Within r2SCAN+rVV10, a RuO2(110) (P4_2/mnm)/SrO(100) (Fm-3m) stack is found to have a shortest film–substrate distance of 1.86 angstrom and a potential step due to the interface dipole of 2.00 eV.